DFT results

Formula, Space group, System, Theory, Result
PbI₂ (lead iodide), Pmmn, (011) surface, rev-vdW-DF2, specific surface energy 0.2 J m⁻²
"niobium-doped MoS₂ with a dopant concentration of 10^20.7 cm⁻³, grown at 650 °C and anion share 0.3", -, -, VASP (PBEsol), log₁₀(p/cm⁻³) 20.70; acceptor transition level relative to the VBM 0.0980 eV; thermodynamic supersaturation 0.253 eV